DFT results

compound	case	method	remark	⟨ICOHP⟩ of Cl–Mo bonds, added Cl bound to 3 Mo [eV]	mean BO(Cl–Mo) by ICOBI, added Cl bonded to 3 Mo
1L MoS₂, chlorine-for-sulfur substitution, 1.4 atoms/nm²	1.40 nm² surface cell	r²SCAN+rVV10	from a provisional projection	-2.05	0.33
Mo(110)-(2×1)-O (0.5 ML, threefold hollow sites) after adsorption of 7.2 Cl atoms/nm²	1.12 nm² surface cell	r²SCAN+rVV10	a rebuilt layer, which a real surface needn't reach; from a provisional projection	-1.92	0.29